Calculated properties

cubic Zn4SSe3 [P-43m], point defect Sb_S, site fraction 1/4 / DFT (r2SCAN) / lattice parameter a 5.639 Å / mean distance between the dopant and its 4 nearest neighbours 2.559 Å / volume change per atom 2.344 %
triclinic BaCu2Sb2Se6 [P-1], (010)-oriented surface, 13.6 Å thick film / HISS / conduction band minimum below the vacuum level 4.59 eV
LaZn2In [Pmma], (001) surface, 7.7 Å film / DFT (LDA) (remark: doubtful) / density of states within about 0.2 eV of the Fermi energy 0.728 states/eV per atom
trigonal WMoCr [P3m1], (11-20)-oriented surface, 8.6 Å thick film / hybrid DFT (HSE06) / density of states within about 0.2 eV of the Fermi energy 0.633 states/eV per atom
TiPtCu4 [F-43m] / DFT-PBEsol / density of states within about 0.4 eV of the Fermi energy 0.500 states/eV per atom
monoclinic CaAgGe2 [P2_1/m], (010)-oriented surface, 6.4 Å thick film / HISS / density of states within about 0.2 eV of the Fermi energy 0.221 states/eV per atom
orthorhombic Ba3Sr2Pd [Immm], (100)-oriented surface, 8.7 Å thick film / MS-PBEl / density of states within about 0.2 eV of the Fermi energy 1.014 states/eV per atom
monoclinic tungsten monoboride (WB) [C2/c], point defect Ir_W, site fraction 1/14 / r2SCAN+SOC / ΔE_sub 1.47 eV
tetragonal RuPt3 [P4/mmm], (110)-oriented surface, 3.9 Å thick film / DFT (r2SCAN) / vacuum work function 5.66 eV
InAlAsSb [Pmn21], (100) surface, 6.5 Å film / DFT (LDA) / calculated energy gap 0.81 eV
orthorhombic Ti2GeSi3 [Pmm2], (110)-oriented surface, 4.5 Å thick film / DFT-PBEsol / surface energy σ 1.44 J m-2
tetragonal BaIr4In6 [I-42m] / DFT-PBEsol / lowest zone-centre optic mode frequency (negative when imaginary) 41.87 1/cm
tetragonal Ir8Co [I4/mmm] / DFT (r2SCAN) / lattice parameter a 8.078 Å / c-axis lattice parameter 3.809 Å
SrCuAs [I41md], neutral Cu-on-As antisite, 54-atom cell / r2SCAN+D3(BJ)-ATM / calculated E_LUMO − E_HOMO 0.000 eV
trigonal Sc6Sn2Ge [P31m], neutral point defect V_Sc (11-fold site), 27-atom supercell, elemental reference states / DFT-PBEsol / ΔEf 2.28 eV
monoclinic MgSnGe2O6 [C2/c], (001)-oriented surface, 5.4 Å thick film / DFT-PBEsol / surface energy σ 0.56 J m-2
RuPt2Au [R-3m] / DFT (r2SCAN) / lattice parameter a 2.782 Å / c-axis lattice parameter 27.59 Å / crystal density 18.53 g cm⁻³ / mean nearest-neighbour (NN) spacing 2.715 Å / minimum distance between any two atoms 2.692 Å
tetragonal LaZn3Si [I4mm], (100)-oriented surface, 4.2 Å thick film / BEEF-vdW (remark: doubtful: it includes the strain energy of another functional's geometry) / surface energy σ 1.13 J m-2
orthorhombic MgLaNiAl [Cmc2_1], (110)-oriented surface, 11.9 Å thick film / r2SCAN+rVV10 / surface energy σ 1.44 J m-2
La3AuAl3Si2 [P31m], neutral Al-on-Si antisite, 27-atom cell / DFT (r2SCAN) / density of states within about 0.4 eV of the Fermi energy 0.427 states/eV per atom
rock-salt lead(II) telluride, point defect Pt_Pb, site fraction 1/16 / DFT (LDA) (remark: doubtful) / net spin magnetic moment per cell 0.478 μB / maximum local spin moment 0.105 μB
α-Sr2VO4 [I4/mmm], Ni substituting for V, 1 in 5 / r2SCAN+rVV10 / density of states within about 0.4 eV of the Fermi energy 0.176 states/eV per atom / spin polarisation near the Fermi level 93.88 % / net spin magnetic moment per cell 4 μB / maximum local spin moment 1.631 μB
tetragonal CaScSn6 [P4/mmm], point defect Sr_Ca, site fraction 1/4 / DFT (r2SCAN) / density of states within about 0.4 eV of the Fermi energy 0.430 states/eV per atom
cubic AgCr4AlS8 [F-43m], neutral point defect V_Cr, 28-atom simulation cell / PBEsol+DMFT (remark: not the ground state) / long-time d-shell moment in the paramagnet (maximum over sites) 3.118 μB / largest equal-time local magnetic moment of any d shell 3.331 μB
rhombohedral Ca4S3 [R-3m], (10-11)-oriented surface, 10.2 Å thick film / DFT-PBEsol / surface energy σ 1.06 J m-2
monoclinic BiSb5SeTe8 [Cm], two-dimensional structure, 1 ML / DFT (LDA) (remark: doubtful) / conduction band minimum below the vacuum level 4.54 eV
MgZrIrIn [F-43m], (110) surface, 9.3 Å film / optB86b-vdW / vacuum work function 3.93 eV
hexagonal Ta2Fe3Co [P6_3/mmc], (10-10)-oriented surface, 8.1 Å thick film / HSE03 / calculated energy gap 0.00 eV
monoclinic Co2PdAu6 [C2/m] / HISS / cell volume per atom 16.3 Å³ per atom
orthorhombic molybdenum diphosphide (MoP2) [Cmc2_1], point defect Se_Mo, site fraction 1/12 / DFT (r2SCAN) / lattice parameter a 3.211 Å / unit cell dimension b 11.22 Å / c-axis lattice parameter 5.025 Å / mean distance between the dopant and its 7 nearest neighbours 2.649 Å / volume change per atom 2.236 %
tetragonal Ga8Sn [I4/mmm], (110)-oriented surface, 6.1 Å thick film / DFT (r2SCAN) / mean nearest-neighbour (NN) spacing 2.847 Å / geometric slab thickness excluding atomic radii 4.144 Å / minimum distance between any two atoms 2.792 Å
hexagonal NbMo3S4Se4 [P-6m2], point defect Cl_Se (next to 3 Nb), site fraction 1/16 / r2SCAN+rVV10 / density of states within about 0.4 eV of the Fermi energy 0.166 states/eV per atom